Compound  Symmetry  Case  Method  Result  lab value
MoTiZnO₆  R3, rhombohedral  -  r2SCANh  computed SOC-corrected band gap 4.16 eV; E_compound − E_competing phases 83 meV per atom  -
Zn₆BaK₄P₆  P312, trigonal  -  hybrid DFT (HSE06)  computed SOC-corrected band gap 1.61 eV  -
GaP  Pnnm  temperature: 300, bands: hse06, carriers: holes, doping: 19  derived from HSE06 and from r2SCAN's bands fitted to HSE06's (with spin-orbit coupling)  computed SOC-corrected band gap 2.13 eV  GaP (sphalerite, F-43m): band gap = 2.24 eV (298 K)
Hf₃Al₈N₁₂  P31m, trigonal  -  hybrid DFT (HSE06)  computed SOC-corrected band gap 2.72 eV  -
WNb₅Li₅O₁₈  P3, trigonal  -  r2SCANh  computed SOC-corrected band gap 4.35 eV; mass density 5.14 g/cm^3; E_compound − E_competing phases 9 meV per atom  -
ordered BaHg₃Zr₀.₅Ti₃.₅O₁₂  R3, rhombohedral  -  r2SCANh  computed SOC-corrected band gap 3.37 eV; mass density 7.89 g/cm^3; E_compound − E_competing phases 73 meV per atom  -
PdO₂  Fd3̄m, cubic  temperature: 300, carriers: electrons, doping: 19  r2SCAN's bands with HSE06's correction to the gap (with spin-orbit coupling)  computed SOC-corrected band gap 3.20 eV  -
Ni₆BaKCs₄O₁₂  P1̄, triclinic  -  r2SCANh  computed SOC-corrected band gap 1.77 eV; mass density 5.08 g/cm^3; E_compound − E_competing phases 51 meV per atom  -